At the r2SCAN+rVV10 level, rhombohedral Bi$_2$S$_3$ in R$\bar{3}$m shows a calculated E$_g$ of 0.98 eV. As measured, Bi2S3 (orthorhombic, Pnma) has a band gap of 1.25 eV.
According to r2SCAN+rVV10, cubic NOPF$_6$ in I2$_1$3 has a calculated E$_g$ of 2.89 eV.